{"compound": "Cu2ZnSnS4", "space_group": "Ama2", "system": "+2.4% uniaxial strain along [100]", "observed": "unstrained Cu2ZnSnS4 (I-4): refractive index = 2.694 (at 1549.8 nm, 300 K, spectroscopic ellipsometry)", "method": "r2SCAN", "reflectance at 589 nm [%]": 22.17, "refractive index at 589 nm": 2.631, "extinction coefficient at 589 nm": 0.582, "refractive index at 193 nm": 2.488, "extinction coefficient at 193 nm": 1.756}